Crystal & Symmetry & Case & Functional & net magnetic moment μ [μB per atom] \\
\hline
CrAu$_{5}$ & Cmmm, #65 & -2.25% biaxial strain in the (001) plane, other dimensions held & r2SCAN meta-GGA & 0.00 \\
CaCrMnP$_{2}$ & I$\bar{4}$m2, #119 & -3% biaxial strain in the (100) plane & vdW-DF2 & 0.59 \\